1. 2H-SiC (space group P6₃mc, #186), uniaxial strain ∥ [11̄00]: -2%: DFT-PBE E_strain 6.318 meV per atom, applied uniaxial stress (σ > 0 for tension) -9.613 GPa
2. CdInAlO4 (space group R3m), +1% uniaxial strain along [0001]: PET-OMAD-S (machine-learned potential) E_strain 0.743 meV per atom, applied uniaxial stress (σ > 0 for tension) 1.935 GPa
3. Pd₃Pb₂S₂ (space group R3̄m, #166), uniaxial strain ∥ [112̄0]: -2%: DFT-PBE E_strain 1.308 meV per atom, applied uniaxial stress (σ > 0 for tension) -0.983 GPa
4. Al₂PAs (space group R3m, #160), biaxially strained by +1.5% in the (112̄0) plane: SevenNet-0+D3(BJ) (machine-learned potential) E_strain 4.493 meV per atom, average of the two in-plane principal stresses (tension taken as positive) 2.249 GPa